First-principles data

At the GGA-PBEsol level, monoclinic Ni3Pd2Co2 [No. 8] (applied [010]–[100] shear of +3%) shows an average nearest-neighbor distance of 2.486 Å, a minimum first-shell distance around Co of 2.453 Å and a first-shell Co bond distance (max.) of 2.635 Å.
According to r2SCAN meta-GGA, eta-Sn4Au [No. 68] (applied [100]–[010] shear of +2.25%) has an average nearest-neighbor distance of 2.888 Å, a minimum first-shell distance around Au of 2.882 Å and a first-shell Au bond distance (max.) of 2.908 Å.
At the r2SCAN meta-GGA level, tetragonal Al2Cr5Ti [No. 115] (remark: doubtful) shows an average nearest-neighbor distance of 2.372 Å.
According to GGA-PBEsol, Sc2TeS [R-3m] (on the lattice of Y2TeS) has an average nearest-neighbor distance of 2.790 Å and a mean Sc-site bond distance (CN = 3) of 2.675 Å.
According to r2SCAN+rVV10, monoclinic ordered Zr0.5Ti0.5S0.5Se1.5 [No. 6] (+1.5% strain along [001], no Poisson relaxation) has an average nearest-neighbor distance of 2.537 Å, a minimum first-shell distance around S of 2.451 Å and a first-shell S bond distance (max.) of 2.556 Å.
At the r2SCAN meta-GGA level, rhombohedral Ga2Y2Sc3N7 [No. 160] (+2.4% biaxial strain parallel to (0001), zero out-of-plane strain) shows an average nearest-neighbor distance of 2.290 Å, a minimum first-shell distance around Y of 2.380 Å and a first-shell Y bond distance (max.) of 2.409 Å.
At the HSE06 hybrid DFT level, triclinic Al2Ga3InAs2Sb4 [No. 1] (+2% strain along [010], no Poisson relaxation) shows an average nearest-neighbor distance of 2.562 Å, a minimum first-shell distance around Ga of 2.484 Å and a first-shell Ga bond distance (max.) of 2.716 Å.
According to HSE06 hybrid DFT, tetragonal GaAuS2 [No. 122] (remark: doubtful: two programs disagree under PBEsol) has an average nearest-neighbor distance of 2.350 Å and a cell parameter along the c axis of 10.65 Å.
At the GGA-PBEsol level, orthorhombic CuMn3 [No. 59] (-2.25% strain along [001], no Poisson relaxation) (remark: doubtful) shows an average nearest-neighbor distance of 2.415 Å, a minimum first-shell distance around Mn of 2.414 Å and a first-shell Mn bond distance (max.) of 2.492 Å.
According to GGA-PBEsol, orthorhombic TiUCsTe5 [No. 51] (+2.4% biaxial strain parallel to (001), zero out-of-plane strain) has an average nearest-neighbor distance of 3.035 Å, a minimum first-shell distance around Ti of 2.778 Å and a first-shell Ti bond distance (max.) of 3.106 Å.
At the GGA-PBEsol level, rhombohedral Ag6Ni [No. 166] (at the lattice parameters of PdAg6) shows an average nearest-neighbor distance of 2.709 Å and a mean Ni-site bond distance (CN = 8) of 2.746 Å.
At the GGA-PBEsol level, Y6AsS4 [Cmcm] (on the lattice of Sc6AsS4) shows an average nearest-neighbor distance of 2.538 Å and an avg. 1NN shell distance (Y site) of 2.599 Å.
At the r2SCAN meta-GGA level, tetragonal Nb5Mn2 [No. 139] (at the lattice parameters of Ta2Nb5) shows an average nearest-neighbor distance of 2.840 Å and a mean Mn-site bond distance (CN = 8) of 2.833 Å.
According to HSE06 hybrid DFT, K2NiF4-type Ca2GeO4 (+1.5% biaxial strain parallel to (001), zero out-of-plane strain) has an average nearest-neighbor distance of 1.999 Å, a minimum first-shell distance around Ge of 1.879 Å and a first-shell Ge bond distance (max.) of 1.895 Å.
According to r2SCAN meta-GGA, orthorhombic TaW3B4 [No. 38] (+3% biaxial strain parallel to (100), zero out-of-plane strain) has an average nearest-neighbor distance of 2.119 Å, a minimum first-shell distance around W of 2.362 Å and a first-shell W bond distance (max.) of 2.614 Å.
At the GGA-PBEsol level, rhombohedral AgIr2LiO6 [No. 146] (+2% strain along [11-20], no Poisson relaxation) shows an average nearest-neighbor distance of 1.995 Å, a minimum first-shell distance around O of 1.967 Å and a first-shell O bond distance (max.) of 2.122 Å.
At the GGA-PBEsol level, MnCo2Sn [Fm-3m] (+3% uniaxial strain along [110], other dimensions held) shows an average nearest-neighbor distance of 2.551 Å, a minimum first-shell distance around Mn of 2.548 Å and a first-shell Mn bond distance (max.) of 2.613 Å.
According to HSE06 hybrid DFT, CuAu-ordered InCuS2 [No. 115] (+1.6% biaxial strain parallel to (001), zero out-of-plane strain) has an average nearest-neighbor distance of 2.402 Å, a minimum first-shell distance around S of 2.371 Å and a first-shell S bond distance (max.) of 2.498 Å.
According to GGA-PBEsol, monoclinic Fe2Ru2V3 [No. 12] (spin spiral, turn angle 120°) has an average nearest-neighbor distance of 2.438 Å.
At the r2SCAN meta-GGA level, HfTiZr2Ta4Ge4 [P4mm] (+2% uniaxial strain along [100], other dimensions held) shows an average nearest-neighbor distance of 2.762 Å, a minimum first-shell distance around Hf of 2.812 Å and a first-shell Hf bond distance (max.) of 2.815 Å.
According to HSE06 hybrid DFT, trigonal In2Al4As5Bi [No. 156] (-2.25% biaxial strain parallel to (0001), zero out-of-plane strain) has an average nearest-neighbor distance of 2.484 Å, a minimum first-shell distance around Bi of 2.613 Å and a first-shell Bi bond distance (max.) of 2.696 Å.
At the r2SCAN meta-GGA level, Ti2Cu2GeSiSb2 [P-4m2] (on the lattice of Zr2Cu2GeSiSb2) shows an average nearest-neighbor distance of 2.731 Å and a mean Ti-site bond distance (CN = 8) of 2.858 Å.
At the r2SCAN+D3(BJ) level, monoclinic ordered WTe1.75S0.25 [No. 6] (+1.5% biaxial strain parallel to (001), zero out-of-plane strain) shows an average nearest-neighbor distance of 2.699 Å, a minimum first-shell distance around W of 2.519 Å and a first-shell W bond distance (max.) of 2.952 Å.
According to r2SCAN+D3(BJ), trigonal Pt3NbS3Se5 [No. 156] (+2.25% strain along [0001], no Poisson relaxation) has an average nearest-neighbor distance of 2.481 Å, a minimum first-shell distance around S of 2.411 Å and a first-shell S bond distance (max.) of 2.411 Å.